DFT (LDA) predicts that Ag2BiO4 in I41/a has an electronic DOS in a window of about ±0.4 eV centered on the Fermi energy of 0.488 states/eV per atom.

DFT (LDA) predicts that Ni substituting for Pt (next to 5 Ag and 3 Pt) in Sr2Pt5Ag5 in Pmmm (1 in 10) has an electronic DOS in a window of about ±0.4 eV centered on the Fermi energy of 0.469 states/eV per atom.

WC gives Fe2Co3Cu3 in P-4m2 an electronic DOS in a window of about ±0.4 eV centered on the Fermi energy of 0.752 states/eV per atom, a spin polarization ratio near the Fermi energy of -54.40 % and a maximum local spin moment of 2.677 μ_B.

DFT (LDA) gives Cr in Pm-3n an electronic DOS in a window of about ±0.4 eV centered on the Fermi energy of 0.861 states/eV per atom.

DFT-PBEsol predicts that Bi_Sn (site 2 of 3) in La2PdCu3Sn4 in C222 (1 in every 12 substituted) has an electronic DOS in a window of about ±0.4 eV centered on the Fermi energy of 0.433 states/eV per atom.

AM05 predicts that Ta6CrGa in Pm-3 has an electronic DOS in a window of about ±0.4 eV centered on the Fermi energy of 0.827 states/eV per atom, a spin polarization ratio near the Fermi energy of -11.44 % and a maximum local spin moment of 1.229 μ_B.

MS-PBEl gives In4BiTe3 in I4/mmm an electronic DOS in a window of about ±0.4 eV centered on the Fermi energy of 0.361 states/eV per atom.

DFT (LDA) predicts that Al substituting for Pt (site 2 of 2) in RhPt4Cu7 in P-3m1 (25% Al) has an electronic DOS in a window of about ±0.4 eV centered on the Fermi energy of 0.565 states/eV per atom.